Q: What does LAK on r2SCAN geometries give for an In atom (bonded to 5 O at 2.05 to 2.27 Å) in In2O3 with an amorphous structure (pristine structure from quench run 3) (remark: such values missed their lab check, which had only other elements; a learned potential made the glass)?
A: The ¹¹⁵In NQCC (C_Q) is -235 MHz.

Q: What does LAK on r2SCAN geometries give for an In atom (bonded to 6 O; 3.30 Å from the defect) at an O vacancy holding two H (charge 0; as two H on metals; the missing O was bonded to 2 In and 1 Zn; nearest metals In at 2.0 Å, In at 2.4 Å, Zn at 3.2 Å, Ga at 3.3 Å and Ga at 3.6 Å) in InGaZnO4 with an amorphous structure (remark: such values missed their lab check, which had only other elements; a learned potential made the glass)?
A: The ¹¹⁵In NQCC (C_Q) is -215 MHz.

Q: What does HSE06 on r2SCAN geometries give for an In atom (bonded to 6 O; 2.73 Å from the defect) at interstitial H (charge -1; as a hydroxyl; nearest metals Zn at 2.3 Å, Zn at 2.4 Å, Zn at 2.5 Å, In at 2.5 Å and Zn at 2.7 Å) in amorphous InGaZnO_x (In/Ga/Zn molar ratio 2/1/3) (remark: such values missed their lab check, which had only other elements; a learned potential made the glass; it may ionize in a larger cell; metals trap two of the electrons, and in HSE06 such forms are almost never as stable as charge +1; includes a lasting rearrangement of the glass)?
A: The ¹¹⁵In NQCC (C_Q) is -130 MHz.

Task: estimate the HSE06 on r2SCAN geometries result for an In atom (bonded to 5 O; 2.81 Å from the defect) at interstitial H (charge -1; as a hydroxyl; nearest metals In at 2.5 Å, In at 2.6 Å, In at 2.8 Å, In at 2.8 Å and Zn at 3.4 Å) in amorphous InGaZnO_x (In/Ga/Zn molar ratio 10/1/1) (remark: such values missed their lab check, which had only other elements; a learned potential made the glass; it may ionize in a larger cell; metals trap two of the electrons, and in HSE06 such forms are almost never as stable as charge +1).
Answer: ¹¹⁵In NQCC (C_Q) -363 MHz

Q: What does r2SCAN give for an In atom (with a share of the trapped electrons; neighbours O at 2.14, 2.19, 2.25 and 2.64 Å; nearest metal Zn at 2.62 Å; 3.21 Å from the defect) at interstitial H (charge -1; as a hydroxyl; nearest metals In at 2.6 Å, In at 2.8 Å, In at 2.9 Å, Ga at 3.0 Å and In at 3.1 Å) in amorphous InGaZnO_x (In/Ga/Zn molar ratio 2/2/1) (remark: such values missed their lab check, which had only other elements; a learned potential made the glass; the structure isn't a minimum in HSE06; metals trap two of the electrons, and in HSE06 such forms are almost never as stable as charge +1; includes a lasting rearrangement of the glass)?
A: The ¹¹⁵In NQCC (C_Q) is -351 MHz and the electric-field-gradient (EFG) asymmetry η is 0.56.

Q: What does LAK on r2SCAN geometries give for an In atom (bonded to 5 O and 1 H; to 6 O without the defect; 1.98 Å from the defect) at an O vacancy holding one H (charge +1; as H on metal; the missing O was bonded to 2 In and 1 Ga; nearest metals Ga at 1.9 Å, In at 2.0 Å, In at 2.1 Å, Ga at 3.4 Å and In at 3.6 Å) in amorphous In-Ga oxide (In:Ga = 2:1) (remark: such values missed their lab check, which had only other elements; a learned potential made the glass; the sign means little, as η is near 1)?
A: The ¹¹⁵In NQCC (C_Q) is -268 MHz.

Q: What does LAK on r2SCAN geometries give for an In atom (bonded to 5 O; 3.81 Å from the defect) at an O vacancy (charge +2; the missing O was bonded to 4 In; nearest metals In at 2.0 Å, In at 2.2 Å, In at 2.5 Å, Ga at 3.2 Å and In at 3.5 Å) in amorphous oxide of In and Ga in the atomic ratio 1:2 (remark: such values missed their lab check, which had only other elements; a learned potential made the glass; includes a lasting rearrangement of the glass; the sign means little, as η is near 1)?
A: The ¹¹⁵In NQCC (C_Q) is 198 MHz.

Q: What does LAK on r2SCAN geometries give for an In atom (bonded to 6 O at 2.05 to 2.26 Å) in amorphous InGaZnO_x (In/Ga/Zn molar ratio 4/1/1) (pristine structure from quench run 3) (remark: such values missed their lab check, which had only other elements; a learned potential made the glass)?
A: The ¹¹⁵In NQCC (C_Q) is -125 MHz.